Computed values

According to r2SCAN+rVV10, wurtzite magnesium sulfide (temperature: 300) has a κ_ph ∥ c (300 K, BTE, r2SCAN) of 40.40 W m-1 K-1.
At the r2SCAN level, Ra6IrPt (space group R3) shows a crystal density of 6.55 g/cm³, a ΔE vs. competing phases of -2 meV/atom, an atomization energy per atom of 3.02 eV atom⁻¹ and a DOS at the Fermi level of 0.72 per eV per atom.